Simulation summary

AuCuSeS3 [P21/m] by r2SCAN+rVV10 → theoretical smallest direct gap 1.00 eV
yttrium orthoborate [C2221] by HSE06 hybrid DFT → theoretical smallest direct gap 6.43 eV
Mg2LiKH6 [P-31m] by r2SCAN meta-GGA → theoretical smallest direct gap 4.33 eV
orthorhombic perovskite cadmium hafnate by HSE06 hybrid DFT → theoretical smallest direct gap 4.04 eV, ρ_calc 9.03 g/cc, ΔE vs. competing phases 13 meV per atom